Calculations on nitrogen on the oxygen site with added fluorine near the interface of a-Al2O3 on a-InGaZnO4 (0.2 Å into the amorphous InGaZnO4 from interface 1) with TASK (remark: one site in one model; a metastable level in HSE06; includes a wider rearrangement of the stack; an unsure charge correction; its depth differs with its charge; the same calculation in HSE06 missed its lab check) yield a thermodynamic charge-state transition energy (+6/+5) measured from the valence band top of amorphous InGaZnO4 of 1.17 eV. Calculations on N_O near the a-SiO2/a-InGaZnO4 interface (0.3 Å into the amorphous SiO2 from interface 1, at a site bonded to 1 In + 1 Si + 1 Zn) with r²SCAN (remark: one site in one model; a metastable level in HSE06; a nearby site is lower; a lower state of another sort isn't counted; includes a wider rearrangement of the stack; not converged with the cell's size; an unsure charge correction; its depth differs with its charge; the same calculation in HSE06 missed its lab check) yield a thermodynamic charge-state transition energy (+5/+4) measured from the valence band top of amorphous InGaZnO4 of 1.34 eV and a thermodynamic charge-state transition energy (+4/+3) measured from the valence band top of amorphous InGaZnO4 of 0.35 eV. Calculations on In_Hf near the a-HfO2/a-InGaZnO4 interface (0.4 Å into the amorphous HfO2 from interface 1, at a site bonded to 6 O) with r²SCAN (remark: one site in one model; includes a wider rearrangement of the stack; involves a charge at which the stack's own anions bond to each other; not converged with the cell's size; the same calculation in HSE06 missed its lab check) yield a thermodynamic charge-state transition energy (+1/-1) measured from the valence band top of amorphous InGaZnO4 of 0.70 eV.